Task: estimate the DFT-HSE06 result for C on the N site neighboring C on the N site in disilicon dinitride oxide (Cmc2_1) (charge 0, spin 1, about C1 symmetry, nucleus: C with 3 Si at 1.81 to 1.82 Å, part of the defect and with the most spin).
Answer: ¹³C hyperfine A-tensor eigenvalue closest to zero 5.33 MHz, middle principal component of the carbon-13 HFC tensor (ordered by magnitude) 10.2 MHz, principal ¹³C hyperfine coupling constant of largest magnitude 107 MHz and core spin-polarisation contribution to the ¹³C Fermi contact term -39.6 MHz

Task: estimate the PBEsol on HSE06 geometries result for P at a substitutional site neighboring a lattice vacancy in diamond-cubic germanium (Fd-3m) (at the measured lattice, charge -2, spin 1/2, about Cs symmetry, nucleus: Ge with 4 Ge at 2.45 to 2.46 Å, 4.29 Å from the atom with the most spin, mean of 2 alike) (remark: probably depends on the cell's size; sensitive to the k-mesh).
Answer: N↑ − N↓ in the atom's Voronoi cell 0.019 electrons